Calculated properties

formula  space group  functional  majority-minus-minority spin polarisation of the current [%]  minimum plasma frequency over all directions [eV]  free-carrier plasma frequency along the direction where it is highest [eV]  ρλ [10⁻¹⁶ Ω m²]  ρλ along the best axis [10⁻¹⁶ Ω m²]  resistivity–mean free path product along the least favorable axis [10⁻¹⁶ Ω m²]
Au3Al  Pmmn  r2SCAN  0.00  6.54  8.55  10.7  8.7  13.7